Computed values

Within r2SCAN+rVV10, the reaction Si-H + HBr → Si-Br + H2 of one molecule with one Si-H bond in a-Si:H with C_H = 10 at.% (simulation cell: H12Si108) (at one 1.49 Å bond picked for a low transition state, with the attacked Si bonded to H at 1.49, Si at 2.37, Si at 2.42 and Si at 2.48 Å, and the leaving H to 1 Si, in the product) (remark: a learned potential made the glass) is found to have a Bader charge on Si at the site of attack of 0.54 e and a Bader charge of the bromine from the molecule of -0.66 e.
Within r2SCAN+rVV10, the reaction Si-H + HBr → Si-Br + H2 of one molecule with one Si-H bond in a-SiC:H (42 at.% H, Si40C44H60) (at one 1.48 Å bond picked as typical, with the attacked Si bonded to 1 H, 1 C and 2 Si, and the leaving H to 1 Si, before the molecule comes) (remark: the glass is a bond-switching model) is found to have a Bader charge on Si at the site of attack of 1.09 e and an atoms-in-molecules (AIM) net charge of the leaving hydrogen of -0.66 e.
The reaction Si-C + HCl → Si-Cl + H-C of one molecule with one Si-C bond in amorphous SiOCN with 11% H (modelled as Si40O40N18C10H14) (at one 1.88 Å bond picked as typical, with the attacked Si bonded to 2 O and 2 C, and the leaving C to 2 H and 2 Si at angles of 106°, 107° and 120° to the bond, in the product) was studied in r2SCAN+rVV10 (remark: the glass is a bond-switching model), where its Bader charge on Si at the site of attack equals 3.02 e, its atoms-in-molecules (AIM) net charge of the leaving carbon equals -0.74 e, its Bader charge of the chlorine from the molecule equals -0.74 e and its Bader charge of the transferred hydrogen equals 0.04 e.
The reaction Si-O + H2 → Si-H + H-O of one molecule with one Si-O bond in compacted amorphous SiO2 (one 1.65 Å bond in a 124° Si–O–Si bridge, selected for low TS energy, attacked Si center bearing 4 O, leaving O shared by 2 Si, evaluated prior to the molecule's arrival) was studied in r2SCAN+rVV10 (remark: the glass is a bond-switching model), where its Bader charge on Si at the site of attack equals 3.25 e and its atoms-in-molecules (AIM) net charge of the leaving oxygen equals -1.63 e.
Within r2SCAN+rVV10, the reaction Si-O + HBr → Si-Br + H-O of one molecule with one Si-O bond in methylated silica glass (SiCOH) with three Si atoms per methyl group (simulation cell Si30C10O55H30) (at one 1.65 Å bond picked for a low transition state, with the attacked Si bonded to 3 O and 1 C, and the leaving O to 2 Si at an angle of 122° to the bond, before the molecule comes) (remark: the glass is a bond-switching model) is found to have a Bader charge on Si at the site of attack of 3.16 e and an atoms-in-molecules (AIM) net charge of the leaving oxygen of -1.63 e.
The reaction Si-O + NH3 → Si-NH2 + H-O of one molecule with one Si-O bond in amorphous phase of La2Si2O7 (at one 1.63 Å bond picked for a low transition state, with the attacked Si bonded to 4 O, and the leaving O to 1 Si and 2 La at angles of 100° and 130° to the bond, at the transition state) was studied in r2SCAN+rVV10 (remark: a learned potential made the glass; other bonds change too; the highest of 3 saddles), where its Bader charge on Si at the site of attack equals 3.22 e, its atoms-in-molecules (AIM) net charge of the leaving oxygen equals -1.42 e, its Bader charge of the nitrogen from the molecule equals -1.39 e and its Bader charge of the transferred hydrogen equals 0.63 e.
Within r2SCAN+rVV10, the reaction Si-O + CH3OH → Si-OCH3 + H-O of one molecule with one Si-O bond in amorphous SiO2 (OH/Si = 1/6, modeled as Si36O75H6) (at the TS for cleavage of one typical Si–O bond (length 1.64 Å, Si–O–Si angle 132°, Si center bound to 4 O, departing O to 2 Si)) (remark: the glass is a bond-switching model; leaves out any barrier to the bond's final parting) is found to have a Bader charge on Si at the site of attack of 3.27 e, an atoms-in-molecules (AIM) net charge of the leaving oxygen of -1.57 e, a Bader charge of the oxygen from the molecule of -1.34 e and a Bader charge of the transferred hydrogen of 0.67 e.
The reaction Si-N + HCl → Si-Cl + H-N of one molecule with one Si-N bond in amorphous phase of Si2N2O (at one 1.72 Å bond picked for a low transition state, with the attacked Si bonded to 1 O and 3 N, and the leaving N to 3 Si at angles of 87° and 122° to the bond, in the product) was studied in r2SCAN+rVV10 (remark: a learned potential made the glass; the attacked bond doesn't fully break), where its Bader charge on Si at the site of attack equals 3.09 e, its atoms-in-molecules (AIM) net charge of the leaving nitrogen equals -2.00 e, its Bader charge of the chlorine from the molecule equals -0.75 e and its Bader charge of the transferred hydrogen equals 0.44 e.